V2N in P-31m, O trapped at a vacancy of V, O next to 5 V and 2 N / RPBE on rescaled r2SCAN geometries (remark: not checked against measurements) / binding energy of interstitial O to the vacancy (positive if they attract, without zero-point energy) 1.07 eV / binding energy of interstitial O to the vacancy (positive if they attract, with zero-point energy from r2SCAN) 1.06 eV
tetragonal CNTi$_2$ in I4$_1$/amd, bound O–vacancy pair, with the vacancy on the C site,, 6 Ti adjacent to O, one N atom relocated from its regular position to one of the C sites / PBEsol on rescaled r2SCAN geometries (remark: not checked against measurements; the lowest interstitial has a host atom off its site, which may take a high barrier to reach; in the undisturbed crystal it would dissolve less, bind to vacancies much more strongly and perhaps move faster; the lone vacancy reconstructs, with one N atom moved from its own site to a site of C) / binding energy of interstitial O to the vacancy (positive if they attract, without zero-point energy) 4.98 eV / binding energy of interstitial O to the vacancy (positive if they attract, with zero-point energy from r2SCAN) 4.98 eV
cubic NW in Pm-3m, bound O–vacancy pair, with the vacancy on the N site,, O in 4-fold W coordination / r²SCAN (remark: not checked against measurements; the lowest interstitial has a host atom off its site, which may take a high barrier to reach; in the undisturbed crystal it would dissolve less, bind to vacancies much more strongly and perhaps move faster) / binding energy of interstitial O to the vacancy (positive if they attract, without zero-point energy) 3.10 eV / binding energy of interstitial O to the vacancy (positive if they attract, with zero-point energy) 3.10 eV